monoclinic Ga2O3, titanium at the gallium position next to beryllium at the gallium position, charge +1, spin 1/2, on the Ga site with 4 O at a mean 1.84 Å and the Ga site with 6 O at a mean 2.00 Å, about Cs symmetry, nucleus: Ga with 4 O at 1.82 to 1.86 Å, 3.24 Å from the atom with the most spin
functional: PBEsol on HSE06 geometries
remark: the isotropic part lacks core polarization
Fermi contact term for ⁶⁹Ga: -4.44 MHz
anisotropic part (A∥ − a_iso)/2 of the ⁶⁹Ga hyperfine interaction: 0.44 MHz

zincblende GaAs (F-43m), osmium at the gallium position, charge 0, spin 1/2, about C3v symmetry, nucleus: Ga with 4 As at 2.45 Å, 8.09 Å from the atom with the most spin, mean of 3 alike
functional: r2SCAN on HSE06 geometries
remark: sensitive to the k-mesh; the isotropic part lacks core polarization; in a test radical the isotropic part was over 25% off the all-electron value
Fermi contact term for ⁶⁹Ga: 38.8 MHz
anisotropic part (A∥ − a_iso)/2 of the ⁶⁹Ga hyperfine interaction: 1.14 MHz

wurtzite GaN (P63mc), vacant gallium site next to beryllium at the gallium position, charge -2, spin 1, about C1 symmetry, nucleus: Ga with 4 N at 1.92 to 1.97 Å, 1.92 Å from the atom with the most spin
functional: PBEsol on HSE06 geometries
remark: the isotropic part lacks core polarization
Fermi contact term for ⁶⁹Ga: -53.2 MHz
anisotropic part (A∥ − a_iso)/2 of the ⁶⁹Ga hyperfine interaction: 0.89 MHz